Within rev-vdW-DF2, the reaction SiCl4* → SiCl3* + Cl* on Si-terminated CoSi2(111) precovered with 1.3 iPr-amd per nm² (1.49 nm² cell, iPr-amd: N,N'-diisopropylacetamidinate) (remark: the saddle is mainly another motion than the bond's breaking) is found to have a transition-state Cl–Si bond length for the bond being broken of 2.13 Å, a magnitude of the imaginary frequency at the transition state in the rigid-slab approximation of 54 cm^-1, a net Bader charge of the adsorbate at the transition state of -0.56 e and a zero-point energy contribution to the forward activation barrier of -0.03 eV.